First-principles data

PBEsol ΔSCF on r2SCAN+rVV10 geometries gives a surface Al atom (bonded to 5 O, and to N of the adsorbate; 2.0 Å below the adsorbate-free surface's top heavy atom) beside intact adsorbed aniline on amorphous Al2O3 with 7.2 OH per nm² (coverage 0.90 per nm²) (remark: one small patch, and a learned potential made the glass; the surface is metastable, as it has a lower form; its calibration, in a metal, may not carry over) an Al 2p3/2 binding energy (referenced to the vacuum level of the adsorbate-free surface, calibrated to one measured line) of 79.46 eV. PBEsol ΔSCF on r2SCAN+rVV10 geometries gives an Al atom (bonded to 2 C and Cl, and to 3 Mo of the surface) of intact adsorbed AlMe2Cl on clean Mo(110) (coverage = 0.89/nm2) (remark: its lab check passed, but had no case like this; its calibration, in a metal, may not carry over; at best metastable, as a reacted form is lower) an Al 2p3/2 core-level binding energy relative to EF (calibrated against one experimental peak) of 72.75 eV. RPBE ΔSCF on r2SCAN+rVV10 geometries predicts that a surface Al atom (bonded to 6 Ru and 4 Al, and to I of the adsorbate; level with the adsorbate-free surface's top heavy atom) beside reacted SiH2I2 (split into SiH (on Ru), H (on Ru), I (on Ru) and I (on Al and Ru)) on bare RuAl(110) (coverage 1.00 per nm²) (remark: its lab check passed, but had no case like this; its calibration, in a metal, may not carry over; other products may be lower) has an Al 2p3/2 core-level binding energy relative to EF (calibrated against one experimental peak) of 72.42 eV. PBEsol ΔSCF on r2SCAN+rVV10 geometries predicts that a surface Al atom (bonded to 6 Ni and 2 Al, and to 2 O of the adsorbate; 0.3 Å above the adsorbate-free surface's top heavy atom) beside reacted O3 (split into 3 × O (on Al and Ni)) on clean (110) surface of NiAl (coverage = 1.08/nm2) (remark: its lab check passed, but had no case like this; its calibration, in a metal, may not carry over; other products may be lower) has an Al 2p3/2 core-level binding energy relative to EF (calibrated against one experimental peak) of 73.03 eV. r2SCAN ΔSCF on r2SCAN+rVV10 geometries gives a surface Al atom (bonded to 3 N and 2 F; 1.7 Å below the adsorbate-free surface's top heavy atom) beside reacted SiCl4 (split into Cl3Si (on F) and Cl (on Al)) on F/AlN(0001) at θ = 0.75 F per surface Al (coverage = 1.00/nm2) (remark: its lab check passed, but had no case like this; the slab has an unscreened polarization field; the slab's own field lowers the top's lines by roughly 0.55 eV against the substrate's; its calibration, in a metal, may not carry over; other products may be lower) an Al 2p3/2 binding energy (referenced to the vacuum level of the adsorbate-free surface, calibrated to one measured line) of 80.96 eV. PBEsol ΔSCF on r2SCAN+rVV10 geometries gives an Al atom (bonded to O and 2 C, and to O of the surface) of intact adsorbed AlMe2(OiPr) on α-cristobalite SiO2(101) with 2.4 OSiMe3 and 2.4 OH per nm² (coverage 0.61 per nm²) (remark: its lab check passed, but had no case like this; one of several forms of this termination; its calibration, in a metal, may not carry over) an Al 2p3/2 binding energy (referenced to the vacuum level of the adsorbate-free surface, calibrated to one measured line) of 77.43 eV. PBEsol ΔSCF on r2SCAN+rVV10 geometries predicts that an Al atom (in C3H9AlNO; bonded to O and N, and to 3 N of the surface) of the adsorbed product of the step N-AlMe(OiPr)* + NH3 → N-Al(NH2)(OiPr)* + CH4 (earlier: AlMe2(OiPr) monomer binds at N-H and loses Me as CH4) on NH2/NH-terminated β-Si3N4(0001) with 6.0 NH2 nm⁻² and 6.0 NH nm⁻² (coverage = 0.67/nm2) (remark: its lab check passed, but had no case like this; its calibration, in a metal, may not carry over; the product may have lower forms) has an Al 2p3/2 binding energy (referenced to the vacuum level of the adsorbate-free surface, calibrated to one measured line) of 77.29 eV. PBEsol ΔSCF on r2SCAN+rVV10 geometries predicts that a surface Al atom (bonded to 9 Al, and to Si of the adsorbate; 0.2 Å above the adsorbate-free surface's top heavy atom) beside reacted SiH2Cl2 (split into ClH2Si (on Al) and Cl (on Al)) on clean Al(111) (coverage = 0.91/nm2) (remark: its lab check passed, but had no case like this; other products may be lower) has an Al 2p3/2 core-level binding energy relative to EF (calibrated against one experimental peak) of 72.55 eV and an Al 2p3/2 binding energy shift relative to the substrate peak of -0.09 eV.